Computed values

r2SCAN on HSE06 geometries predicts that the (Zn_Si–Ge_Si) defect complex in Si (charge +1, spin 3/2, about C3v symmetry, nucleus: Si with 3 Si at 2.34 Å and 1 Zn at 2.44 Å, 2.44 Å from the atom with the most spin, mean of 3 alike) (remark: the ground state is unsure; probably depends on the cell's size; sensitive to the k-mesh) has an integrated spin magnetization in the atom's Voronoi volume of 0.198 electrons.